Formula & Space group & Case & observed & Method & Remark & Result \\
\hline
interstitial H in non-crystalline In-Ga oxide of metal ratio In:Ga = 2:1 & - & charge +1, as a hydroxyl whose O is bonded to In at 2.23 Å, In at 2.26 Å, with the next O 2.19 Å from H & - & r2SCAN & a learned potential made the glass; this method's wavenumbers just missed their lab check & harmonic O–H stretch wavenumber 3657 cm^-1; oxygen–hydrogen bond length 0.971 Å; H Bader charge 0.57 e \\
t-Hf$_{0.5}$Zr$_{0.5}$O$_2$:Ba (P42/nmc) with 3.12% Ba on the cation sublattice and 1.56% charge-compensating V_O on the O sublattice & - & clamped to the polar phase's (111) plane at -2% biaxial strain, in its own lowest orientation, one quasi-random Zr16Hf15BaO63 cell & - & r²SCAN+rVV10 & the tetragonal cell is distorted, and is tetragonal only on average & crystal volume per cation-sublattice site 33.79 Å3; average in-plane stress (positive = tensile, negative = compressive) -2.3 GPa \\
silanol-terminated SiO$_2$ (α-cristobalite, (101) face) with 4.9 single ≡Si–OH sites per nm² & - & C atom (in a molecule with no bond to the surface; bonded to 3 H and C; one of 3 alike) of intact adsorbed tBuCOOH, coverage 0.61 per nm² & - & r²SCAN ΔSCF on r²SCAN+rVV10 geometries & its lab check passed, but had no case like this & C 1s BE (vs. E$_{vac}$ of the adsorbate-free surface, one-point calibration to experiment) 290.58 eV \\
α-MoSi$_2$ & #139 & copper at the molybdenum position (Cu$_\text{Mo}$) & - & r2SCAN & not checked against measurements & relaxation volume 0.3 Å3; rate of change of formation energy with (001) in-plane biaxial tensile strain -45 meV/%; strain coefficient of the formation energy for uniaxial stress along [100], tension positive -17 meV/% \\
initially bare ZrO$_2$($\bar{1}$11) (monoclinic phase), 3.0 O/nm² exchanged, 2 Br in for every O out & - & 1.33 nm² cell & - & r²SCAN+rVV10 & from a provisional projection & average ICOHP of the Br-Zr bonds for added Br coordinated to 2 Zr -2.66 eV; mean ICOBI per Br–Zr bond, added Br with 2 Zr neighbours 0.48 \\
anti-bixbyite Zn$_3$N$_2$ & - & - & formation enthalpy = -23 kJ/mol (cubic) & r²SCAN+rVV10//rev-vdW-DF2 & not checked against measurements & formation energy -0.07 eV per atom \\
4H-SiC & #186 & fluorine–oxygen defect pair (F$_\text{i}$–O$_\text{i}$), 4H polytype, charge 0, spin 1/2, about Cs symmetry, nucleus: O with 1 C at 1.40 Å and 2 Si at 1.75 to 1.76 Å, part of the defect, 1.4 Å from the atom with the most spin & - & HSE06 & this charge is never the stable one & smallest-magnitude principal value of the ¹⁷O hyperfine tensor -19.3 MHz; ¹⁷O A-tensor eigenvalue of intermediate magnitude -20.7 MHz; ¹⁷O A-tensor eigenvalue of largest magnitude -50.9 MHz; core contribution to the ¹⁷O Fermi contact term 5.98 MHz \\
trigonally bonded (sp²) a-BN & - & one HF molecule, at one cell's lowest site, centred 2.79 Å from the nearest atom of the undisturbed glass, closest contact H to N 1.75 Å, at rest & - & r²SCAN+rVV10 & the glass is a bond-switching model; for the intact gas, which may also react with the glass & guest harm. vib. freq. (highest, glass fixed) 3130 cm^-1; ω$_{harm}$ of the guest (2nd highest mode, fixed host) 890 cm^-1; rigid-host harmonic frequency ω of guest mode 3 (in descending order of frequency) 820 cm^-1; 4th highest harmonic frequency of the guest (host atoms fixed) 180 cm^-1; 5th highest harmonic frequency of the guest (host atoms fixed) 140 cm^-1; 6th highest harmonic frequency of the guest (host atoms fixed) 60 cm^-1 \\